DFT results

triclinic In<sub>2</sub>Ga<sub>2</sub>B<sub>4</sub>AsP<sub>7</sub> (P1), P1 chemical order, 17% hetero-pairs
functional: r2SCAN
remark: doubtful: a label or description may not fit the structure that was computed
energy relative to the P1 order with 32% unlike pairs: 5.738 meV/atom